When orthorhombic BaSr3Ti4O12 [Pmm2] is calculated with HSE06, the ρ_calc is 5.37 g/cm3 and the signed distance to the hull of all other phases (positive above) is 4 meV per atom. We ran r²SCAN+rVV10 on orthorhombic V2O5 (vanadium pentoxide) [Pnma] and found that its ρ_calc is 3.49 g/cm3, its signed distance to the hull of all other phases (positive above) is 26 meV per atom and its cohesive energy is 5.93 eV per atom. When V2O5 (Pmmn) is measured, the cohesive energy is 5.6292 eV per atom (0 K). When V2O5 (α, Pmmn) is measured, the density is 3.4 g/cm³. When tetragonal LaRuSb2 [P4/nmm] is calculated with r²SCAN+rVV10, the ρ_calc is 8.02 g/cm3, the signed distance to the hull of all other phases (positive above) is 63 meV per atom, the cohesive energy is 4.94 eV per atom and the electronic density of states at the Fermi level N(EF) is 0.43 per eV per atom. We ran HSE06+D3 on Pm2Ga2Se [R-3m] and found that its ρ_calc is 7.52 g/cm3 and its signed distance to the hull of all other phases (positive above) is -61 meV per atom. We ran r²SCAN+U on Cs3BaCu4(SO4)8 [P1] and found that its ρ_calc is 3.72 g/cm3 and its signed distance to the hull of all other phases (positive above) is 50 meV per atom. When rhombohedral LiNbF6 (lithium hexafluoroniobate) [R-3] is calculated with r2SCAN, the ρ_calc is 3.31 g/cm3 and the cohesive energy is 5.02 eV per atom. When monoclinic Y2Ge2O7 (yttrium pyrogermanate) [C2/m] is calculated with r2SCAN, the ρ_calc is 4.66 g/cm3, the signed distance to the hull of all other phases (positive above) is 23 meV per atom and the cohesive energy is 6.09 eV per atom. We ran r²SCANh on monoclinic Y7V8MoO32 [C2] and found that its ρ_calc is 4.94 g/cm3 and its signed distance to the hull of all other phases (positive above) is 73 meV per atom. We ran r²SCAN+rVV10 on tetragonal AuInI4 [I-4] and found that its ρ_calc is 5.83 g/cm3, its signed distance to the hull of all other phases (positive above) is 55 meV per atom and its cohesive energy is 2.41 eV per atom. When cubic Ca6ZrSe8 [Fm-3m] is calculated with r²SCAN+rVV10, the ρ_calc is 3.98 g/cm3, the signed distance to the hull of all other phases (positive above) is 12 meV per atom and the cohesive energy is 4.90 eV per atom. When trigonal LaFeTeO6 [P-31c] is calculated with r2SCAN, the ρ_calc is 5.68 g/cm3, the signed distance to the hull of all other phases (positive above) is -22 meV per atom and the cohesive energy is 5.21 eV per atom. When orthorhombic Sr2Sb2O7 (strontium pyroantimonate) [Imma] is calculated with r2SCAN, the ρ_calc is 5.86 g/cm3, the signed distance to the hull of all other phases (positive above) is -51 meV per atom and the cohesive energy is 4.90 eV per atom. When UN [R-3m] is calculated with r2SCAN, the ρ_calc is 14.14 g/cm3, the signed distance to the hull of all other phases (positive above) is -113 meV per atom, the cohesive energy is 6.64 eV per atom and the electronic density of states at the Fermi level N(EF) is 0.60 per eV per atom. As measured, UN (Fm-3m) has a cohesive energy of 1286 kJ/mol (heats of formation). As measured, UN (cubic, Fm-3m) has a density of 14.32 g/cm³ (theoretical density). We ran r2SCAN on trigonal Mn4Fe2Ga3 [P-3m1] and found that its ρ_calc is 7.34 g/cm3, its signed distance to the hull of all other phases (positive above) is 52 meV per atom, its cohesive energy is 3.55 eV per atom and its electronic density of states at the Fermi level N(EF) is 0.57 per eV per atom. We ran r²SCAN+rVV10 on Sr2MnAs2 [Ibam] and found that its ρ_calc is 4.69 g/cm3, its signed distance to the hull of all other phases (positive above) is -42 meV per atom and its cohesive energy is 3.88 eV per atom. When hexagonal La3CuGeS7 [P63] is calculated with r2SCAN, the ρ_calc is 4.68 g/cm3, the signed distance to the hull of all other phases (positive above) is -56 meV per atom and the cohesive energy is 5.15 eV per atom. We ran BEEF-vdW on orthorhombic LaAu2In4 [Pnma] and found that its ρ_calc is 9.45 g/cm3 and its electronic density of states at the Fermi level N(EF) is 0.39 per eV per atom. When monoclinic Li12AuPa3Se16 [C2] is calculated with r²SCANh, the ρ_calc is 5.37 g/cm3 and the signed distance to the hull of all other phases (positive above) is 53 meV per atom. When tetragonal Be7PbSn8As16 [I-4] is calculated with r²SCANh, the ρ_calc is 5.40 g/cm3 and the signed distance to the hull of all other phases (positive above) is 71 meV per atom. When trigonal Ca3Ga3TaSi2O14 (CTGS) [P321] is calculated with r2SCAN, the ρ_calc is 4.63 g/cm3, the signed distance to the hull of all other phases (positive above) is 4 meV per atom and the cohesive energy is 6.03 eV per atom. In the lab, Ca3Ga3TaSi2O14 (P321) shows a density of 4.63 g/cm³ (langasite type, single crystal, 298 K). When tetragonal Ti2Si [I4/mcm] is calculated with r2SCAN, the ρ_calc is 4.44 g/cm3, the signed distance to the hull of all other phases (positive above) is -1 meV per atom, the cohesive energy is 5.39 eV per atom and the electronic density of states at the Fermi level N(EF) is 0.43 per eV per atom. We ran r2SCAN on β-barium orthotitanate and found that its ρ_calc is 5.16 g/cm3, its signed distance to the hull of all other phases (positive above) is -21 meV per atom and its cohesive energy is 6.16 eV per atom. In the lab, Ba2TiO4 (P21/c) shows a density of 5.3 g/cm³ (pycnometric). When orthorhombic Cs2AgNbSe4 [Fddd] is calculated with r²SCAN+rVV10, the ρ_calc is 4.70 g/cm3, the signed distance to the hull of all other phases (positive above) is -24 meV per atom and the cohesive energy is 3.90 eV per atom. When monoclinic SrGeSe2 [P21/c] is calculated with r2SCAN, the ρ_calc is 4.63 g/cm3, the signed distance to the hull of all other phases (positive above) is 44 meV per atom and the cohesive energy is 3.96 eV per atom. We ran r2SCAN on Ge5Te6 [C2] and found that its ρ_calc is 5.44 g/cm3, its signed distance to the hull of all other phases (positive above) is 58 meV per atom and its cohesive energy is 3.01 eV per atom. We ran r2SCAN on ν-dysprosium borate and found that its ρ_calc is 6.64 g/cm3 and its signed distance to the hull of all other phases (positive above) is 17 meV per atom. As measured, it has a density of 7.113 g/cm³ (χ-DyBO3 (triclinic), polymorph made under high pressure). When cubic PbLa3I3 [I4132] is calculated with r²SCAN+rVV10, the ρ_calc is 6.16 g/cm3, the signed distance to the hull of all other phases (positive above) is -7 meV per atom, the cohesive energy is 4.25 eV per atom and the electronic density of states at the Fermi level N(EF) is 0.45 per eV per atom. We ran r²SCAN+rVV10 on monoclinic Sn3WO6 [C2/c] and found that its ρ_calc is 6.51 g/cm3, its signed distance to the hull of all other phases (positive above) is 205 meV per atom and its cohesive energy is 5.22 eV per atom. When cubic Y4Ge3 [I-43d] is calculated with r2SCAN, the ρ_calc is 5.50 g/cm3, the signed distance to the hull of all other phases (positive above) is -33 meV per atom, the cohesive energy is 5.03 eV per atom and the electronic density of states at the Fermi level N(EF) is 0.05 per eV per atom. When orthorhombic Sm3GaC [Pnma] is calculated with r2SCAN, the ρ_calc is 7.24 g/cm3, the signed distance to the hull of all other phases (positive above) is -20 meV per atom and the electronic density of states at the Fermi level N(EF) is 0.09 per eV per atom. When rhombohedral Ta14AuS2 [R-3] is calculated with r2SCAN, the ρ_calc is 15.81 g/cm3, the signed distance to the hull of all other phases (positive above) is 3 meV per atom, the cohesive energy is 7.39 eV per atom and the electronic density of states at the Fermi level N(EF) is 0.68 per eV per atom. We ran r²SCAN+rVV10 on trigonal RbK3(TeO3)2 [P-3] and found that its ρ_calc is 3.83 g/cm3 and its cohesive energy is 3.80 eV per atom.